1. otherwise H-covered Si(001)-2×1, band of the rock of CH3 bonded to Si (mixed with the wag of SiH2 bonded to C and Ge; Si-C stretch of CH3 bonded to Si; the lower in wavenumber of 2 such; one mode per cell) at the reacting site after the step SiH3CH3(g) → SiH2CH3* + H* (at the two atoms of one dimer (bare Ge and bare Ge)), 2.4 nm² cell: rev-vdW-DF2 (remark: the product may have lower forms) harmonic wavenumber 653 cm-1